Computed values

When triclinic Ba8 Ca7 Gd1 Mo8 N1 O47 Sr8 (P1, No. 1) is calculated with r2SCAN, with HSE06's ε∞, the highest vibration at Γ, with the longitudinal shift is 952 cm⁻¹.
When monoclinic Ca1 Nd1 Ni1 O6 Ta1 (Pc, No. 7) is calculated with r2SCAN+U, with HSE06's ε∞, the highest vibration at Γ, with the longitudinal shift is 778 cm⁻¹.
We ran r2SCAN, with HSE06's ε∞ on orthorhombic Cr1 Ga1 O5 Si1 (Pnma, No. 62) and found that its highest vibration at Γ, with the longitudinal shift is 1178 cm⁻¹.
When Sr4La2Bi2Mg3NiTa4O24 (P-1) is calculated with r2SCAN, with HSE06's ε∞, the highest vibration at Γ, with the longitudinal shift is 802 cm⁻¹.
When monoclinic GdTaO4 (gadolinium tantalum oxide) (P21/c, No. 14) is calculated with r2SCAN, with HSE06's ε∞, the highest vibration at Γ, with the longitudinal shift is 864 cm⁻¹.